Simulation summary

[DFT-LDA] BaPdZn (P63/mmc), (11-24) surface: γ_surf = 0.76 J/m²
[r²SCAN] CuGa2AsSe2 (I-4m2): calculated Eg = 0.17 eV
[HSE] Bi3AsTe3 (R3m): calculated Eg = 0.18 eV
[r2SCAN+rVV10] Ra2BiFeS5 (Pnma): maximum local magnetic moment = 3.49 μ_B, Js = 0.00 T, lowest energy among non-FM spin configurations, referenced to FM = -11 meV per magnetic atom
[r²SCAN] ordered Zr0.75Ti0.25N (R-3m), (01-18) slab (remark: on (01−18), O next to Zr, H to N): H2O dissociated-state energy with the fragments next to each other (r2SCAN meta-GGA) = -1.10 eV
[the study of doping limits (r2SCAN, against HSE06's band edges)] Ra2CuScO4 (P4/mmm): n-type pinning energy below the CBM = 0.656 eV
[HSE] Y2CS (R-3m): calculated Eg = 0.43 eV
[r2SCAN+rVV10] Ga3SbTe3 (Cm), (001) slab (remark: may be polar): γ_surf = 0.53 J/m²